1. H/Si(110), reaction SiH4(g) + H* → SiH3* + H2(g) (exchange with a surface group; the molecule's Si atom gives one of its own H atoms to the leaving group, and takes the surface's) at a surface Si atom, 1.25 nm² cell: transition-state theory on r2SCAN+rVV10 (remark: not checked against measurements) log10 of the rate of crossing the barrier in s⁻¹ (from the gas at 1 Torr, per free site, 400 °C) -11.0, log10 of the rate of crossing the barrier in s⁻¹ (from the gas at 1 Torr, per free site, 600 °C) -7.0, log10 of the rate of crossing the barrier in s⁻¹ (from the gas at 1 Torr, per free site, 800 °C) -4.5, log10 of the rate of crossing the barrier in s⁻¹ (from the gas at 1 Torr, per free site, 1000 °C) -2.8
2. β-Si3N4(0001) surface with 6.0 NH2/nm² and 6.0 NH/nm², reaction N-BCl2* + NH3 → N-BCl(NH2)* + HCl (co-reactant's ligand exchange; following N-H* + BCl3 → N-BCl2* + HCl; the grafted B is bonded to one NH of the surface), 1.50 nm² cell: transition-state theory on r2SCAN+rVV10 (remark: this method missed its lab check on barriers; the products lie above the transition state) log10 of the rate of crossing the barrier in s⁻¹ (from the gas at 1 Torr, per free site, 400 °C) 4.6, log10 of the rate constant of crossing the barrier in s⁻¹ (from the adsorbed state, 100 °C) 8.6, log10 of the rate constant of crossing the barrier in s⁻¹ (from the adsorbed state, 200 °C) 9.5, log10 of the rate constant of crossing the barrier in s⁻¹ (from the adsorbed state, 300 °C) 10.2, log10 of the rate constant of crossing the barrier in s⁻¹ (from the adsorbed state, 400 °C) 10.6
3. 2×1 reconstruction of the clean Si(001) surface, reaction SiH3Cl(g) → SiH2Cl* + H* (dissociative adsorption; SiH2Cl goes to the Ge atom and H to the Si atom) at the two atoms of one dimer (bare Si and bare Ge), 2.36 nm² cell: transition-state theory on HSE06-D3(BJ)//r2SCAN+rVV10 (remark: r2SCAN+rVV10 missed its lab check on barriers) log10 of the rate of crossing the barrier in s⁻¹ (from the gas at 1 Torr, per free site, 400 °C) 3.4, log10 of the rate of crossing the barrier in s⁻¹ (from the gas at 1 Torr, per free site, 600 °C) 3.0, log10 of the rate of crossing the barrier in s⁻¹ (from the gas at 1 Torr, per free site, 800 °C) 2.9, log10 of the rate of crossing the barrier in s⁻¹ (from the gas at 1 Torr, per free site, 1000 °C) 2.8, log10 of the rate constant of crossing the barrier in s⁻¹ (from the adsorbed state, 400 °C) 10.0, log10 of the rate constant of crossing the barrier in s⁻¹ (from the adsorbed state, 600 °C) 10.5
4. Ge(111) surface with each topmost Ge atom bonded to one H atom, etch step (*Ge)3Ge(OH) + HF(g) → (*Ge)2GeF(OH) + *GeH (HF breaking the Ge-Ge back bond), 1.25 nm² cell: transition-state theory on rev-vdW-DF2//r2SCAN+rVV10 (remark: r2SCAN+rVV10 missed its lab check on barriers; a structure isn't fully relaxed) log10 of the rate of crossing the barrier in s⁻¹ (from the gas at 1 Torr, per free site, 25 °C) -21.3, log10 of the rate of crossing the barrier in s⁻¹ (from the gas at 1 Torr, per free site, 250 °C) -10.9, log10 of the rate of crossing the barrier in s⁻¹ (from the gas at 1 Torr, per free site, 600 °C) -5.2
5. AlOF (amorphous), ligand transfer F* + SiHCl(CH3)2 → Cl* + SiHF(CH3)2, which hands Cl to a top Al atom (originally bonded to 4 F and 2 O), 1.39 nm² cell: transition-state theory on RPBE//r2SCAN+rVV10 (remark: r2SCAN+rVV10 missed its lab check on barriers; one site of one small amorphous model; the starting site has a lower form) log10 of the rate of crossing the barrier in s⁻¹ (from the gas at 1 Torr, per free site, 150 °C) -18.7, log10 of the rate of crossing the barrier in s⁻¹ (from the gas at 1 Torr, per free site, 250 °C) -15.0, log10 of the rate of crossing the barrier in s⁻¹ (from the gas at 1 Torr, per free site, 350 °C) -12.5
6. amorphous SiO2 with 4.1 OH per nm², etch step (*O)2Si(OH)2 + HCl(g) → (*O)SiCl(OH)2 + *OH (HCl breaking the Si-O back bond), at a site where one Si atom starts bonded to O at 1.60, O at 1.63, O at 1.64, O at 1.64 Å, 1.45 nm² cell: transition-state theory on ωB97M-V//r2SCAN+rVV10 with a CCSD(T) cluster correction (remark: r2SCAN+rVV10 missed its lab check on barriers; one patch of a glass that a learned potential made; one site of one small amorphous model; the surface is metastable, as it has a lower form) log10 of the rate of crossing the barrier in s⁻¹ (from the gas at 1 Torr, per free site, 25 °C) -21.1, log10 of the rate of crossing the barrier in s⁻¹ (from the gas at 1 Torr, per free site, 250 °C) -11.0, log10 of the rate of crossing the barrier in s⁻¹ (from the gas at 1 Torr, per free site, 600 °C) -5.6, log10 of the rate constant of crossing the barrier in s⁻¹ (from the adsorbed state, 25 °C) -16.2, log10 of the rate constant of crossing the barrier in s⁻¹ (from the adsorbed state, 250 °C) -4.3, log10 of the rate constant of crossing the barrier in s⁻¹ (from the adsorbed state, 600 °C) 2.0
7. clean Si(001)-2×1, with one As atom in the nearest like top site that isn't bonded to the site, reaction SiH3CH3(g) → SiH2CH3* + H* (dissociative adsorption) at the two atoms of one dimer (bare Si and bare Si), 2.36 nm² cell: transition-state theory on HSE06-D3(BJ)//r2SCAN+rVV10 (remark: r2SCAN+rVV10 missed its lab check on barriers) log10 of the rate of crossing the barrier in s⁻¹ (from the gas at 1 Torr, per free site, 400 °C) 4.1, log10 of the rate of crossing the barrier in s⁻¹ (from the gas at 1 Torr, per free site, 600 °C) 3.6, log10 of the rate of crossing the barrier in s⁻¹ (from the gas at 1 Torr, per free site, 800 °C) 3.3, log10 of the rate of crossing the barrier in s⁻¹ (from the gas at 1 Torr, per free site, 1000 °C) 3.2, log10 of the rate constant of crossing the barrier in s⁻¹ (from the adsorbed state, 400 °C) 10.2, log10 of the rate constant of crossing the barrier in s⁻¹ (from the adsorbed state, 600 °C) 10.7
8. GaN(0001) with 75% of the surface Ga atoms terminated by OH and 25% by H2O, etch step *Ga + *OH + HCl(g) → *Ga-Cl + H2O(g) (HCl turning OH into H2O), 1.05 nm² cell: transition-state theory on r2SCAN+rVV10 (remark: not checked against measurements; a higher saddle may lie on the way; other bonds change too; the polar slab has an unscreened field; the products lie above the transition state; the saddle covers only a later part of the step; the saddle may be that of another motion; the surface is metastable, as it has a lower form) log10 of the rate of crossing the barrier in s⁻¹ (from the gas at 1 Torr, per free site, 600 °C) 3.7, log10 of the rate constant of crossing the barrier in s⁻¹ (from the start of the path, 25 °C) 10.8, log10 of the rate constant of crossing the barrier in s⁻¹ (from the start of the path, 250 °C) 11.5, log10 of the rate constant of crossing the barrier in s⁻¹ (from the start of the path, 600 °C) 11.8
9. clean Si(001)-2×1, with one Sn atom in the nearest like top site that isn't bonded to the site, reaction AsH3(g) → AsH2* + H* (dissociative adsorption) at the two atoms of one dimer (bare Si and bare Si), 2.36 nm² cell: transition-state theory on HSE06-D3(BJ)//r2SCAN+rVV10 (remark: r2SCAN+rVV10 missed its lab check on barriers) log10 of the rate of crossing the barrier in s⁻¹ (from the gas at 1 Torr, per free site, 1000 °C) 4.4
10. 4H-SiC(11-20), otherwise H-terminated, reaction SiF4(g) → SiF3* + F* (dissociative adsorption; SiF3 goes to the C atom and F to the Si atom) at two bonded surface atoms (bare Si and bare C), 1.07 nm² cell: transition-state theory on ωB97M-V//r2SCAN+rVV10 (remark: r2SCAN+rVV10 missed its lab check on barriers) log10 of the rate of crossing the barrier in s⁻¹ (from the gas at 1 Torr, per free site, 1100 °C) 2.9, log10 of the rate of crossing the barrier in s⁻¹ (from the gas at 1 Torr, per free site, 1350 °C) 2.9, log10 of the rate of crossing the barrier in s⁻¹ (from the gas at 1 Torr, per free site, 1600 °C) 2.9, log10 of the rate constant of crossing the barrier in s⁻¹ (from the adsorbed state, 1100 °C) 11.1
11. clean Nb(110), etch step SF6(g) → 5 F (each on 3 Nb) + SF (on 3 Nb) (SF6 breaking its S-F bond), 1.23 nm² cell: transition-state theory on RPBE//r2SCAN+rVV10 (remark: not checked against measurements) log10 of the rate of crossing the barrier in s⁻¹ (from the gas at 1 Torr, per free site, 600 °C) 1.5
12. bare Si0.25Ge0.75(001)-2×1 surface, reaction AsH3(g) → AsH2* + H* (dissociative adsorption) at the two atoms of one dimer (bare Si and bare Si), 2.51 nm² cell: transition-state theory on RPBE//r2SCAN+rVV10 (remark: r2SCAN+rVV10 missed its lab check on barriers; one random arrangement of the alloy) log10 of the rate of crossing the barrier in s⁻¹ (from the gas at 1 Torr, per free site, 300 °C) 0.4, log10 of the rate of crossing the barrier in s⁻¹ (from the gas at 1 Torr, per free site, 400 °C) 0.7, log10 of the rate of crossing the barrier in s⁻¹ (from the gas at 1 Torr, per free site, 500 °C) 0.9, log10 of the rate constant of crossing the barrier in s⁻¹ (from the adsorbed state, 300 °C) 8.1, log10 of the rate constant of crossing the barrier in s⁻¹ (from the adsorbed state, 400 °C) 8.8, log10 of the rate constant of crossing the barrier in s⁻¹ (from the adsorbed state, 500 °C) 9.2
13. F-covered monoclinic ZrO2(-111), 18.0 F atoms/nm², ligand transfer F* + TiCl4 → Cl* + TiFCl3, which hands Cl to a top Zr atom (originally bonded to 5 F and 3 O), 1.33 nm² cell: transition-state theory on RPBE//r2SCAN+rVV10 (remark: r2SCAN+rVV10 missed its lab check on barriers; a higher saddle may lie on the way; a lower path may exist; the products lie above the transition state; the starting site has a lower form; the surface is metastable, as it has a lower form) log10 of the rate of crossing the barrier in s⁻¹ (from the gas at 1 Torr, per free site, 150 °C) -17.8, log10 of the rate of crossing the barrier in s⁻¹ (from the gas at 1 Torr, per free site, 250 °C) -14.3, log10 of the rate of crossing the barrier in s⁻¹ (from the gas at 1 Torr, per free site, 350 °C) -12.0
14. a-Si2N2O slab carrying 1.7 NH2, 3.4 OH and 3.4 NH per nm² of surface, etch step (*NH)2(*O)SiF + H2O(g) → (*NH)(*O)SiF(OH) + *NH2 (H2O breaking the Si-N back bond), at the Si that starts bonded to F at 1.59, O at 1.64, N at 1.69 and N at 1.71 Å, whose 1.71 Å bond breaks, 1.18 nm² cell: transition-state theory on RPBE//r2SCAN+rVV10 (remark: r2SCAN+rVV10 missed its lab check on barriers; its edge-sharing tetrahedra may be unusually reactive; one patch of a glass that a learned potential made; one site of one small amorphous model; the surface is metastable, as it has a lower form) log10 of the rate of crossing the barrier in s⁻¹ (from the gas at 1 Torr, per free site, 25 °C) -19.5, log10 of the rate of crossing the barrier in s⁻¹ (from the gas at 1 Torr, per free site, 250 °C) -10.4, log10 of the rate of crossing the barrier in s⁻¹ (from the gas at 1 Torr, per free site, 600 °C) -5.4
15. In-adatom-stabilized clean InN(0001)-(2×2) surface, reaction H2(g) → H* + H* (dissociative adsorption; H goes to the In adatom and H to the In rest atom) at an adatom and the nearest rest atom (bare In and bare In), 1.30 nm² cell: transition-state theory on r2SCAN+rVV10 (remark: this method missed its lab check on barriers; the path was followed in a higher electronic state) log10 of the rate of crossing the barrier in s⁻¹ (from the gas at 1 Torr, per free site, 400 °C) 0.7, log10 of the rate of crossing the barrier in s⁻¹ (from the gas at 1 Torr, per free site, 550 °C) 1.2, log10 of the rate of crossing the barrier in s⁻¹ (from the gas at 1 Torr, per free site, 700 °C) 1.6